At the DFT (LDA) level, the (010) surface of In2Ga2AlAs5 (space group Cm) (4.1 Å film) shows an IP of 5.43 eV.
According to DFT-r2SCAN, a neutral Ge antisite on the Sn site (GeSn) (next to 3 S and 3 Se) in a sheet of Sn2GeS2Se4 (supercell of 27 atoms) (remark: doubtful) has an IP of 6.04 eV.